Computed values

| formula | symmetry | method | remark | result |
|---|---|---|---|---|
| monoclinic NaLiCoS2 | Cm | r2SCAN | - | volume per atom 17.6 Å^3/atom |
| cubic K2TaI6 | Fm-3m | PBEsol | - | theoretical band-gap energy 0.00 eV |
| HP1-silicon(IV) sulfide | P21/c | BLYP+D3 | doubtful | CBM effective mass 0.62 m₀ |
| Mg2Zr2CoPdIn2 | P-4m2 | r2SCAN | - | electronic density of states near the Fermi level (within about 0.2 eV) 0.387 states/eV per atom |